Calculated properties

## a Si dangling bond (backed by three C) near the interface of nitrided SiO2 on the polar faces of 4H-SiC, 0.7 Å into the 4H-SiC from interface 1, the Si face, (0001), of 4H-SiC against nitrided SiO2, total charge 0, reaction: Si-H → bare Si + H in a nearby bond
r2SCAN + harmonic transition-state theory results
remark: one path at one site in one model; the bonds that change differ from those named; only H's modes are counted, with one too many at the saddle; no tunnelling; the same calculation in HSE06 missed its lab check
factor by which the forward reaction is faster with hydrogen than with deuterium at 125 °C: 0.7
factor by which the forward reaction is faster with hydrogen than with deuterium at 400 °C: 0.8
reverse H/D kinetic isotope effect at 125 °C: 1.0
reverse H/D kinetic isotope effect at 400 °C: 1.0

## host O atom near the interface of a-HfO2 on a-InGa3Zn2O8, 2.5 Å into the amorphous InGa3Zn2O8 from interface 1, total charge +1, reaction: O-H → H on another O, sought towards the channel's middle
r2SCAN + harmonic transition-state theory results
remark: one path at one site in one model; only H's modes are counted; no tunnelling; not checked against measurements
factor by which the forward reaction is faster with hydrogen than with deuterium at 125 °C: 3.6
factor by which the forward reaction is faster with hydrogen than with deuterium at 400 °C: 2.3
reverse H/D kinetic isotope effect at 125 °C: 3.4
reverse H/D kinetic isotope effect at 400 °C: 2.2

## oxygen vacancy near the a-HfO2/a-InGaZn4O7 interface, 0.2 Å into the amorphous HfO2 from interface 1, total charge 0, reaction: the O vacancy + H2 → 2 H on its cations
r2SCAN + harmonic transition-state theory results
remark: one path at one site in one model; more than one step, with one saddle converged; only H's modes are counted; no tunnelling; not checked against measurements
factor by which the forward reaction is faster with hydrogen than with deuterium at 125 °C: 1.4
factor by which the forward reaction is faster with hydrogen than with deuterium at 400 °C: 1.5
reverse H/D kinetic isotope effect at 125 °C: 0.7
reverse H/D kinetic isotope effect at 400 °C: 0.9

## an O dangling bond (backed by three Hf) near the interface of amorphous HfO2 on monolayer WS2, 1.4 Å into the amorphous HfO2 from interface 2, total charge 0, reaction: O-H + H′2 → O-H′ + HH′
r2SCAN+rVV10 + harmonic transition-state theory results
remark: one path at one site in one model; more than one step, with one saddle converged; only H's modes are counted; no tunnelling; not checked against measurements
factor by which the forward reaction is faster with hydrogen than with deuterium at 125 °C: 2.4
factor by which the forward reaction is faster with hydrogen than with deuterium at 400 °C: 2.2
reverse H/D kinetic isotope effect at 125 °C: 2.4
reverse H/D kinetic isotope effect at 400 °C: 2.2

## silicon dangling bond with back bonds to two oxygen atoms and one silicon atom near the interface of SiO2 with Si0.75Ge0.25(110) strained to match the silicon lattice, 1.4 Å into the amorphous SiO2 from interface 1, total charge 0, reaction: Si• + HF → Si-F + H
r2SCAN + harmonic transition-state theory results
remark: one path at one site in one model; only H's modes are counted, with one too many at the saddle; no tunnelling; not checked against measurements
factor by which the forward reaction is faster with hydrogen than with deuterium at 125 °C: 2.3
factor by which the forward reaction is faster with hydrogen than with deuterium at 400 °C: 1.5
reverse H/D kinetic isotope effect at 125 °C: 0.6
reverse H/D kinetic isotope effect at 400 °C: 0.8

## regular Al-O bond near the interface of orthorhombic Hf0.5Zr0.5O2(100) on amorphous Al2O3, 1.1 Å into the amorphous Al2O3 from interface 1, total charge 0, reaction: Al-O + H2 → Al-H + H-O
r2SCAN + harmonic transition-state theory results
remark: one path at one site in one model; an end point may not be fully relaxed; only H's modes are counted; no tunnelling; not checked against measurements
factor by which the forward reaction is faster with hydrogen than with deuterium at 125 °C: 1.3
factor by which the forward reaction is faster with hydrogen than with deuterium at 400 °C: 1.5
reverse H/D kinetic isotope effect at 125 °C: 1.3
reverse H/D kinetic isotope effect at 400 °C: 1.3

## host O atom near the interface of a-Al2O3 on a-InGa3Zn2O8, 6.3 Å into the amorphous InGa3Zn2O8 from interface 1, total charge +1, reaction: O-H → H on another O, sought towards the channel's middle
r2SCAN + harmonic transition-state theory results
remark: one path at one site in one model; only H's modes are counted; no tunnelling; not checked against measurements
factor by which the forward reaction is faster with hydrogen than with deuterium at 125 °C: 3.5
factor by which the forward reaction is faster with hydrogen than with deuterium at 400 °C: 2.3
reverse H/D kinetic isotope effect at 125 °C: 3.4
reverse H/D kinetic isotope effect at 400 °C: 2.3

## silicon dangling bond with three oxygen back bonds near the interface between SiO2 and Si(001) (model 2), 2.6 Å into the amorphous SiO2 from interface 1, total charge 0, reaction: Si• + H2 → Si-H + H
r2SCAN + harmonic transition-state theory results
remark: one path at one site in one model; the reactants have a lower arrangement; only H's modes are counted; no tunnelling; the same calculation in HSE06 missed its lab check
factor by which the forward reaction is faster with hydrogen than with deuterium at 125 °C: 4.5
factor by which the forward reaction is faster with hydrogen than with deuterium at 400 °C: 2.8

## a regular O atom near the interface of amorphous SiO2 on amorphous InGaZnO4, 4.2 Å into the amorphous InGaZnO4 from interface 1, total charge +1, reaction: O-H → H on another O, sought towards the channel's middle
r2SCAN + harmonic transition-state theory results
remark: one path at one site in one model; the reactants have a lower arrangement; only H's modes are counted, with one too many at the saddle; no tunnelling; not checked against measurements
factor by which the forward reaction is faster with hydrogen than with deuterium at 125 °C: 2.5
factor by which the forward reaction is faster with hydrogen than with deuterium at 400 °C: 1.6

## near-interface V_O, a-Al2O3 on bixbyite In2O3(001), 4.7 Å into the bixbyite In2O3 from interface 1, total charge +1, reaction: H in the O vacancy → the vacancy + H on a nearby anion
r2SCAN + harmonic transition-state theory results
remark: one path at one site in one model; only H's modes are counted; no tunnelling; not checked against measurements
factor by which the forward reaction is faster with hydrogen than with deuterium at 125 °C: 1.6
factor by which the forward reaction is faster with hydrogen than with deuterium at 400 °C: 1.5
reverse H/D kinetic isotope effect at 125 °C: 5.3
reverse H/D kinetic isotope effect at 400 °C: 2.8

## Si dangling bond back-bonded to one Ge, one O and one Si near the interface of HfO2/SiO2 on Si0.75Ge0.25(001) pseudomorphically strained to Si, 0.6 Å into the Si0.75Ge0.25 from interface 1, the upper (001) face of Si0.75Ge0.25 against SiO2, total charge 0, reaction: Si-H + HCl → Si-Cl + H2
r2SCAN + harmonic transition-state theory results
remark: one path at one site in one model; an end point may not be fully relaxed; only H's modes are counted, with one too many at the saddle; no tunnelling; not checked against measurements
factor by which the forward reaction is faster with hydrogen than with deuterium at 125 °C: 1.0
factor by which the forward reaction is faster with hydrogen than with deuterium at 400 °C: 1.0
reverse H/D kinetic isotope effect at 125 °C: 1.0
reverse H/D kinetic isotope effect at 400 °C: 1.1

## oxygen vacancy near the a-Al2O3/a-InGaZnO4 interface, 1.6 Å into the amorphous InGaZnO4 from interface 2, total charge 0, reaction: the O vacancy + H2 → 2 H on its cations
r2SCAN + harmonic transition-state theory results
remark: one path at one site in one model; only H's modes are counted; no tunnelling; not checked against measurements
factor by which the forward reaction is faster with hydrogen than with deuterium at 125 °C: 4.4
factor by which the forward reaction is faster with hydrogen than with deuterium at 400 °C: 2.8
reverse H/D kinetic isotope effect at 125 °C: 2.0
reverse H/D kinetic isotope effect at 400 °C: 1.7

## an O vacancy near the interface of HfO2/SiO2 on Si(001) (model 2), 0.8 Å into the amorphous SiO2 from interface 1, the upper (001) face of Si against SiO2, total charge 0, reaction: Si-Si + H2O → Si-OH + H-Si
r2SCAN + harmonic transition-state theory results
remark: one path at one site in one model; only H's modes are counted, with one too many at the saddle; no tunnelling; not checked against measurements
factor by which the forward reaction is faster with hydrogen than with deuterium at 125 °C: 1.6
factor by which the forward reaction is faster with hydrogen than with deuterium at 400 °C: 1.3
reverse H/D kinetic isotope effect at 125 °C: 0.7
reverse H/D kinetic isotope effect at 400 °C: 0.8

## regular arsenic-arsenic bond near the interface of Al2O3 with the arsenic-terminated (001) face of GaAs, 1.0 Å into the GaAs from interface 1, the upper As-terminated (001) face of GaAs against Al2O3, total charge 0, reaction: As-As + H2O → As-OH + H-As
r2SCAN + harmonic transition-state theory results
remark: one path at one site in one model; an end point may not be fully relaxed; more than one step, with one saddle converged; only H's modes are counted, with one too many at the saddle; no tunnelling; not checked against measurements
factor by which the forward reaction is faster with hydrogen than with deuterium at 125 °C: 2.1
factor by which the forward reaction is faster with hydrogen than with deuterium at 400 °C: 1.5
reverse H/D kinetic isotope effect at 125 °C: 1.0
reverse H/D kinetic isotope effect at 400 °C: 1.0

## regular network Hf-O bond near the interface of a-SiO2 with an a-HfO2 overlayer, 2.1 Å into the amorphous HfO2 from interface 1, total charge 0, reaction: Hf-O + H2 → Hf-H + H-O
r2SCAN + harmonic transition-state theory results
remark: one path at one site in one model; only H's modes are counted; no tunnelling; not checked against measurements
factor by which the forward reaction is faster with hydrogen than with deuterium at 125 °C: 1.4
factor by which the forward reaction is faster with hydrogen than with deuterium at 400 °C: 1.7
reverse H/D kinetic isotope effect at 125 °C: 3.4
reverse H/D kinetic isotope effect at 400 °C: 2.3

## regular O atom near the interface of Al2O3 on cation-terminated In0.5Ga0.5As(001), 0.6 Å into the amorphous Al2O3 from interface 2, the lower cation-terminated (001) face of In0.5Ga0.5As against Al2O3, total charge +1, reaction: H in a bond of the channel → H on the interface's O
r2SCAN + harmonic transition-state theory results
remark: one path at one site in one model; the bonds that change differ from those named; only H's modes are counted; no tunnelling; not checked against measurements
factor by which the forward reaction is faster with hydrogen than with deuterium at 125 °C: 2.3
factor by which the forward reaction is faster with hydrogen than with deuterium at 400 °C: 1.8
reverse H/D kinetic isotope effect at 125 °C: 5.6
reverse H/D kinetic isotope effect at 400 °C: 2.9

## nitrogen vacancy (V_N) in the vicinity of the Al2O3/GaN(0001) interface, 6.2 Å into the GaN from interface 2, the N face, (000-1), of GaN against Al2O3, total charge +2, reaction: H in the N vacancy → the vacancy + H on a nearby anion
r2SCAN + harmonic transition-state theory results
remark: one path at one site in one model; only H's modes are counted; no tunnelling; not checked against measurements
factor by which the forward reaction is faster with hydrogen than with deuterium at 125 °C: 1.1
factor by which the forward reaction is faster with hydrogen than with deuterium at 400 °C: 1.3

## oxygen vacancy near the a-Al2O3/a-InGaZn4O7 interface, 2.1 Å into the amorphous Al2O3 from interface 2, total charge +2, reaction: H in the O vacancy + H on a nearby anion → the vacancy + H2
r2SCAN + harmonic transition-state theory results
remark: one path at one site in one model; only H's modes are counted; no tunnelling; not checked against measurements
factor by which the forward reaction is faster with hydrogen than with deuterium at 125 °C: 3.0
factor by which the forward reaction is faster with hydrogen than with deuterium at 400 °C: 2.1

## regular network Si-O bond near the interface of a-SiO2 with an a-La2O3 overlayer, 2.7 Å into the amorphous SiO2 from interface 1, total charge 0, reaction: Si-O + H2O → Si-OH + H-O
r2SCAN + harmonic transition-state theory results
remark: one path at one site in one model; more than one step, with one saddle converged; only H's modes are counted, with one too many at the saddle; no tunnelling; not checked against measurements
factor by which the forward reaction is faster with hydrogen than with deuterium at 125 °C: 1.0
factor by which the forward reaction is faster with hydrogen than with deuterium at 400 °C: 1.0
reverse H/D kinetic isotope effect at 125 °C: 0.9
reverse H/D kinetic isotope effect at 400 °C: 0.9

## oxygen vacancy near the a-ZrO2/a-SiO2 interface, 5.6 Å into the amorphous ZrO2 from interface 1, total charge +1, reaction: H in the O vacancy → the vacancy + H on a nearby anion
r2SCAN + harmonic transition-state theory results
remark: one path at one site in one model; only H's modes are counted; no tunnelling; not checked against measurements
factor by which the forward reaction is faster with hydrogen than with deuterium at 125 °C: 1.7
factor by which the forward reaction is faster with hydrogen than with deuterium at 400 °C: 1.5

## regular network Al-O bond near the interface of a-In3GaZn2O8 with an a-Al2O3 overlayer, 0.0 Å into the amorphous Al2O3 from interface 1, total charge 0, reaction: among the atoms of Al-O + H2, a step that breaks In-O, In-O, Zn-O, O-Al, O-Al, Al-O and H-H and forms Ga-H, Ga-O, In-H, Zn-O, Zn-O, O-Al, O-H and Al-O
r2SCAN + harmonic transition-state theory results
remark: one path at one site in one model; a more direct path may be much lower; may include a change elsewhere in the stack; only H's modes are counted, with one too many at the saddle; no tunnelling; not checked against measurements
factor by which the forward reaction is faster with hydrogen than with deuterium at 125 °C: 0.8
factor by which the forward reaction is faster with hydrogen than with deuterium at 400 °C: 1.1
reverse H/D kinetic isotope effect at 125 °C: 1.0
reverse H/D kinetic isotope effect at 400 °C: 1.0

## near-interface Si dangling bond (back bonds: 2 N, 1 O) in Si2N2O on Si(001), 3.4 Å into the amorphous Si2N2O from interface 2, total charge 0, reaction: Si-H + H′2 → Si-H′ + HH′
r2SCAN + harmonic transition-state theory results
remark: one path at one site in one model; only H's modes are counted; no tunnelling; not checked against measurements
factor by which the forward reaction is faster with hydrogen than with deuterium at 125 °C: 1.6
factor by which the forward reaction is faster with hydrogen than with deuterium at 400 °C: 1.8
reverse H/D kinetic isotope effect at 125 °C: 1.6
reverse H/D kinetic isotope effect at 400 °C: 1.8

## N(Si)2(Ga) dangling-bond defect near the interfaces of Si3N4 with the polar faces of GaN, 1.3 Å into the amorphous Si3N4 from interface 1, the Ga face, (0001), of GaN against Si3N4, total charge 0, reaction: N-H + H′2 → N-H′ + HH′
r2SCAN + harmonic transition-state theory results
remark: one path at one site in one model; an end point may not be fully relaxed; more than one step, with one saddle converged; only H's modes are counted; no tunnelling; not checked against measurements
factor by which the forward reaction is faster with hydrogen than with deuterium at 125 °C: 4.3
factor by which the forward reaction is faster with hydrogen than with deuterium at 400 °C: 2.8

## oxygen vacancy near the a-Al2O3/a-SiO2 interface, 0.6 Å into the amorphous Al2O3 from interface 1, total charge +2, reaction: H in the O vacancy + H on a nearby anion → the vacancy + H2
r2SCAN + harmonic transition-state theory results
remark: one path at one site in one model; the H2 is bound to the site; only H's modes are counted; no tunnelling; not checked against measurements
factor by which the forward reaction is faster with hydrogen than with deuterium at 125 °C: 3.9
factor by which the forward reaction is faster with hydrogen than with deuterium at 400 °C: 2.3
reverse H/D kinetic isotope effect at 125 °C: 1.9
reverse H/D kinetic isotope effect at 400 °C: 1.7